According to r²SCAN, a free-standing 0.99 nm thick (110) film of CuAl2 [I4/mcm] (9 atomic layers, both faces Al-terminated and cut 1.35 Å above the next Al layer, with 4.9 Cl atoms/nm² adsorbed in an ordered layer on the top face) has a vertical distance of chlorine above the slab's uppermost atom of 1.80 Å and a closest contact distance from adsorbed chlorine to any aluminum atom of 2.34 Å.